| Compound | Space group | Case | Functional | Remark | Result |
|---|---|---|---|---|---|
| CaO | Fm-3m | in shear on (110) along [1-10], other stresses relaxed | RPBE | the same calculation in r2SCAN missed its lab check; in r2SCAN an instability sets in before the peak | τ_ideal (true shear stress, first peak) 8.39 GPa |
| AlRh | Pm-3m | shear plane (110), shear direction [1-11], remaining stresses zero | PBEsol | the same calculation in r2SCAN missed its lab check | τ_ideal (true shear stress, first peak) 13.6 GPa |
| AlMo3 | Pm-3n | Cr3Si structure, sheared on the (001) plane in the [110] direction, all other stresses zero | PBEsol | the same calculation in r2SCAN missed its lab check | τ_ideal (true shear stress, first peak) 22.6 GPa |
| InN | P63mc | hexagonal wurtzite, shear plane (0001), shear direction [2-1-10], cell otherwise free to deform | HSE06 on r²SCAN geometries | the same calculation in r2SCAN missed its lab check | theoretical strength in shear τth (estimated at the strain of the r²SCAN stress peak) 9.90 GPa |